First-principles data

Crystal; Space group; Theory; Remark; Magnetic moment per atom [Bohr magnetons per atom]
tetragonal CrTmGe; P4/nmm; r²SCAN; 4f moments left out; 0.00